{"compound": "Zr2Ir", "space_group": "No. 140", "method": "rev-vdW-DF2", "mean atomic volume [Å^3/atom]": 20.0}
{"compound": "BiSbP2S2", "space_group": "No. 1", "method": "r2SCAN+D3(BJ)", "mean atomic volume [Å^3/atom]": 26.7}
{"compound": "PtZr2S3Se3", "space_group": "No. 156", "method": "vdW-DF3-opt2", "mean atomic volume [Å^3/atom]": 22.4}
{"compound": "AlB4N5", "space_group": "No. 82", "method": "TM", "mean atomic volume [Å^3/atom]": 6.7}